Computed values

RuIrCo in I4mm, neutral Ru-on-Ir antisite, 27-atom cell by PBEsol -> mean outward shift of the defect site's first shell of neighbours -0.011 Å, largest shift of a host atom 0.011 Å
Li$_{2}$CaHfF$_{8}$ in I-4, Pb substitutional on Li (site 2 of 2), 1-in-4 replacement by r2SCAN (remark: doubtful: the cell isn't fully relaxed) -> computed widest gap near the Fermi level 4.718 eV, computed gap between filled and empty levels 1.108 eV
Y$_{3}$Ag$_{2}$Al in P-3m1 by PBEsol -> lowest optical phonon at the zone centre (negative if imaginary) 55.30 cm⁻¹
24R-SiC in R3m, Ge substitutional on C (site 3 of 8), doped with 3.12% germanium by SCAN -> computed widest gap near the Fermi level 0.334 eV, computed gap between filled and empty levels 0.334 eV; vs measured: undoped SiC (24R, R3m): band gap 2.73 eV (8 K, exciton energy gap)
RhCu$_{2}$Zn$_{5}$ in C2/m by LDA -> density of states within about 0.4 eV of the Fermi level 0.282 states/eV per atom
WAlO$_{4}$ in P2$_{1}$/c, (010) slab, 6.8 Å thick film by HSE06 -> density of states within about 0.2 eV of the Fermi level 0.334 states/eV per atom
Mg2MnCl6, O substituting for Cl (next to 1 Mg and 2 Mn) in a sheet, 1 in 18 by PBEsol -> substitution energy -0.17 eV
Ag$_{4}$In$_{2}$B$_{2}$PSe$_{7}$ in P1, closely spaced impurity pair by PBEsol -> interaction energy of the pair (negative for attraction) 0.018 eV